Computed values

Compound, Case, Theory, Remark, Harm. freq. [cm⁻¹], Vibrational wavenumber in the harmonic approximation with hydrogen exchanged for deuterium [cm⁻¹]
hydroxylated (101) face of α-cristobalite SiO₂ with 4.9 OH nm⁻² present as single silanols, "band of the rock of CH3 bonded to C (the highest in wavenumber of 3 such; one mode per cell) at the reacting site after the step O-HfCl3* + iPrOH → O-HfCl2(OiPr)* + HCl (earlier: HfCl4 binds at O-H and loses Cl as HCl), slab model with a cell area of 1.6 nm²", r2SCAN+rVV10, such values missed their lab check in r2SCAN+rVV10; the product may have lower forms, 1183, 1008